We ran optB88-vdW//r2SCAN+rVV10 on the reaction Ru(tmm)(CO)3 → Ru(tmm)(CO)2* + CO* (Ru(tmm)(CO)3 = tricarbonyl(trimethylenemethane)ruthenium) at a full inhibitor layer of aniline (bound by aniline → C6H6N* + ½ H2; 4.5 per nm²), less one molecule per cell, on pristine (100) surface of TiN (lateral cell area: 1.78 nm²) (remark: not checked against measurements) and found that its reaction energy with the products still adsorbed, referenced to the separated reactants is -0.02 eV.
When an O atom (bonded to 2 Ga; 2.50 Å from the defect) at interstitial H (charge -1; as H on metal; nearest metals In at 1.8 Å, In at 2.8 Å, Zn at 3.1 Å, Ga at 3.1 Å and Zn at 3.3 Å) in amorphous InGaZnO4 generated with a cooling rate of 270 K/ps is calculated with r2SCAN meta-GGA (remark: not checked against measurements; a learned potential made the glass; usually not the lowest form at this charge; without the cell's charged background, about 0.2 eV higher per unit of positive charge; with the core hole its sign may differ), the initial-state contribution to the O 1s binding energy shift from the average over O atoms in the defect-free film is -0.44 eV and the ΔEB(O 1s, initial state) with respect to the same site in the defect-free cell is -0.16 eV.
When an O atom (bonded to 4 Zn; 3.13 Å from the defect) at interstitial H (charge -1; as H on metal; nearest metals Zn at 1.7 Å, Zn at 1.8 Å, In at 2.7 Å, Zn at 2.7 Å and Zn at 2.9 Å) in amorphous In-Zn oxide (In:Zn = 1:3) is calculated with r2SCAN meta-GGA (remark: such values missed their lab check; a learned potential made the glass; usually not the lowest form at this charge), the nuclear quadrupole coupling constant C_Q of ¹⁷O is 2.30 MHz and the ηQ is 0.45.
When a surface Al atom (bonded to 6 Ru, and to 2 O of the adsorbate; 0.2 Å above the adsorbate-free surface's top heavy atom) beside reacted O2 (split into 2 × O (on Al and Ru)) on bare RuAl(110) (coverage 1.00 per nm²) is calculated with RPBE ΔSCF on r2SCAN+rVV10 geometries (remark: its lab check passed, but had no case like this; other products may be lower), the XPS chemical shift of Al 2p3/2 from the substrate component is 0.80 eV.
When a single Ir adatom at an A-type step on Ir(111) with Ag in every other edge site is calculated with RPBE (remark: the adatom is metastable, as it's lower once it enters or rearranges the surface; the added element's arrangement is assumed), the energy change for attachment to the step from the lower terrace, relative to the terrace site is -0.917 eV.
When a C atom (in C10H24MoN3; bonded to 3 H and N; one of 2 alike) of the adsorbed product of the step N-H* + Mo(NtBu)2(NMe2)2 → N-Mo(NtBu)2(NMe2)* + HNMe2 on β-Si3N4(0001) with 6.0 NH2 and 6.0 NH per nm² (coverage 0.67 per nm²) is calculated with r2SCAN ΔSCF on r2SCAN+rVV10 geometries (remark: not checked against measurements; the product may have lower forms), the core-level C 1s binding-energy shift (relative to C bonded to 3 H and N in gaseous Mo(NtBu)2(NMe2)2) is -1.01 eV, the initial-state part of the C 1s shift (relative to C bonded to 3 H and N in gaseous Mo(NtBu)2(NMe2)2) is -0.08 eV and the final-state (screening) part of the C 1s shift (relative to C bonded to 3 H and N in gaseous Mo(NtBu)2(NMe2)2) is -0.93 eV.
When HBr adsorbed on the N termination of epsilon-TaN(10-11) is calculated with detailed balance with unit sticking on optB88-vdW//rev-vdW-DF2 (remark: the same calculation in rev-vdW-DF2 missed its lab check on binding energies), the lg(k_des/s⁻¹) at T = 200 °C is 5.9, the lg(k_des/s⁻¹) at T = 300 °C is 7.4 and the lg(k_des/s⁻¹) at T = 400 °C is 8.4.
When the reaction HBr(g) → HBr(surface, split or whole) on rearranged form of bare monoclinic HfO2(001), after adsorbing 11.4 HBr per nm² (1.05 nm² cell) is calculated with rev-vdW-DF2//r2SCAN+rVV10 (remark: not checked against measurements; a rebuilt layer, which a real surface needn't reach), the average reaction energy from zero to this coverage is -1.07 eV and the mean energy of reaction for raising the coverage from 8.5 per nm² to this value is -0.60 eV.
When Hf0.5Zr0.5O2 (polar orthorhombic Pca2₁) doped with Mn on 3.12% of the cation sublattice and charge-balanced by vacancies on 1.56% of O sites (no applied stress, Zr16Hf15MnO63 quasirandom supercell (one configuration), homogeneous reversal via polar-spacer layer interchange) is calculated with r2SCAN meta-GGA (remark: not checked against measurements; another path to the same state is lower), the barrier height for polarization switching is 77.6 meV per formula unit.
We ran ωB97M-V without VV10//ωB97X-D3(BJ) on gaseous MoH (name: molybdenum monohydride) (remark: not checked against measurements) and found that its mean static electronic polarizability ⟨α⟩ is 10.1 Å³.
When an In atom (neighbours O at 2.13, 2.14, 2.18, 2.22 and 2.29 Å; H at 1.91 Å; nearest metal Zn at 3.09 Å; 1.91 Å from the defect) at an O vacancy holding one H (charge +1; as H on metal; the missing O was bonded to 3 In; nearest metals In at 2.0 Å, In at 2.1 Å, In at 2.2 Å, In at 3.2 Å and Ga at 3.6 Å) in amorphous In-Ga-Zn-O (In:Ga:Zn = 3:1:1) is calculated with r2SCAN meta-GGA (remark: not checked against measurements; a learned potential made the glass; without the cell's charged background, about 0.2 eV higher per unit of positive charge; with the core hole its sign may differ), the initial-state contribution to the In 1s binding energy shift from the average over In atoms in the defect-free film is 0.23 eV and the ΔEB(In 1s, initial state) with respect to the same site in the defect-free cell is 0.66 eV.
When the unimolecular decomposition of C2H5(g) to CH3CH(g) and H(g) (parent molecule: ethyl radical) is calculated with PBE0-D3(BJ)//ωB97X-D3(BJ) (remark: not checked against measurements; a ground state's spin is unsure), the BDE(0 K) is 4.48 eV.
We ran scalar-relativistic r2SCAN on an isolated N⁰–Pt⁰ atom pair (lowest-energy electronic solution found, classical scattering integral over the repulsive part of the pair potential, Pt impact on N at rest, energy as E_lab) (remark: not checked against measurements) and found that its stopping cross section due to elastic nuclear collisions at 1493 eV is 503 eV Å², its stopping cross section due to elastic nuclear collisions at 4478 eV is 951 eV Å², its stopping cross section due to elastic nuclear collisions at 14928 eV is 1670 eV Å² and its stopping cross section due to elastic nuclear collisions at 44783 eV is 2390 eV Å².
We ran r2SCAN+rVV10 on one Sn atom on free-standing monolayer 1T-TiS2 with one S vacancy in the upper face (where it lands from above) (remark: this method missed its lab check) and found that its height relative to the layer mid-plane (negative below) is 2.40 Å.
When hexagonal vanadium disilicide is calculated with LAK (remark: not checked against measurements), the ρ₀λ product along a (constant mean free path approximation) is 18.4 ×10⁻¹⁶ Ω m², the product of bulk resistivity and electron mean free path for current along c, with constant mean free path is 17.2 ×10⁻¹⁶ Ω m² and the ρλ averaged over directions at constant λ is 18.0 ×10⁻¹⁶ Ω m².
When an O atom (neighbours Ga at 1.87 Å (which has 4 O), Ga at 1.89 Å (5 O), In at 2.02 Å (5 O)) in a-InGaO (In:Ga = 1:1) (no defects, quench #3, broadening = 1 eV, energy calibrated to expt. ZnO peak) is calculated with LAK with a full core hole on r2SCAN geometries (remark: such values missed their lab check; a learned potential made the glass), the O K-edge XANES onset energy at σ = 0.25 Mb is 532.13 eV, the O K-edge XAS centroid (528–548 eV) is 538.84 eV, the energy position of peak 1 of 5 in the O K-edge X-ray absorption near-edge structure is 534.5 eV, the energy of the 2nd of 5 peaks in the O K-edge XANES is 536.9 eV, the O K-edge photoabsorption peak location (no. 3 of 5) is 539.9 eV and the O K-edge XANES peak energy (peak 4 of 5) is 544.5 eV.
We ran r2SCAN on r2SCAN+rVV10 geometries on the reaction Si-N + H2O → Si-OH + H-N of one molecule with one Si-N bond in amorphous Si4O5N2 (at one 1.76 Å bond picked as typical, with the attacked Si bonded to 3 O and 1 N, and the leaving N to 3 Si at angles of 111° and 119° to the bond) (remark: not checked against measurements; a learned potential made the glass) and found that its E(pre-reaction complex) − E(empty glass) − E(free molecule) is -0.16 eV.
We ran r2SCAN-D4//ωB97X-D3(BJ) on the gas-phase dissociative ionization e⁻ + TeMe(vinyl) → Te(vinyl)⁺ + CH3 + 2 e⁻ (remark: not checked against measurements) and found that its thermodynamic energy threshold E_thr at 0 K is 10.22 eV.
We ran r2SCAN+rVV10 on the reaction Ru(EtCp)2 → C14H17Ru* + H* (by C-H scission; Ru(EtCp)2 = bis(ethylcyclopentadienyl)ruthenium) at a full inhibitor layer of butanethiol (bound by BuSH → C4H9S* + ½ H2; 6.1 per nm²) on clean Cu(111) (lateral cell area: 1.48 nm²) (remark: not checked against measurements; a surface atom is drawn up, over an unknown barrier; from a constrained structure, not a true saddle) and found that its transition-state energy referenced to the reactants at infinite separation is 3.06 eV, its activation barrier relative to the adsorbed state is 3.50 eV and its increase in TS energy caused by the inhibitor, relative to the uninhibited surface, each at its best site is 3.10 eV.
We ran CCSD(T)//ωB97X-D3(BJ) on the gas-phase dissociation Si2H5 → SiH3SiH + H (remark: not checked against measurements) and found that its BDE(0 K) is 3.01 eV.
When the water-solvated [TeCl4(H2O)2] complex (octahedral structure, 2S + 1 = 1) is calculated with ωB97M-V/SMD//B3LYP-D4 with no outer waters, the IAO charge on Te is 1.66 e, the average IAO charge per Cl ligand is -0.47 e, the IAO group charge averaged over the water ligands is 0.11 e and the most positive IAO partial charge among the hydrogen atoms is 0.433 e.
We ran r2SCAN+rVV10//rev-vdW-DF2 on SiH3CH3(ads) → SiH2CH3(ads) + H(ads) on Si-terminated tetragonal WSi2(112) (remark: not checked against measurements) and found that its ΔE of reaction with adsorbates at infinite separation is -1.35 eV.
We ran scalar-relativistic r2SCAN on an isolated He⁰–Ni⁰ atom pair (lowest-energy spin-unrestricted solution found) and found that its S² expectation value at an internuclear distance of 2 Å is 2.01, its S² expectation value at an internuclear distance of 2.2 Å is 2.01, its S² expectation value at an internuclear distance of 2.4 Å is 2.01, its S² expectation value at an internuclear distance of 2.6 Å is 2.01 and its S² expectation value at an internuclear distance of 2.8 Å is 2.01.
We ran r2SCAN+rVV10//rev-vdW-DF2 on N(CH3)2_ads + HCOOH_ads → HN(CH3)2_ads + HCOO_ads over Mo(321) (remark: the same calculation in rev-vdW-DF2 missed its lab check) and found that its ΔE‡ from the separately adsorbed reactants is 0.99 eV.